When orthorhombic CoRuIrMgC (#47) (3 + 3 superlattice) is calculated with GGA-PBEsol, the N(E) within ~0.4 eV of E_F is 0.817 states/eV per atom.